Calculated properties

[DFT (LDA)] Sc3Zn2In intermetallic [P4/mmm], (101) surface, 9.5 Å thick layer: work function = 3.80 eV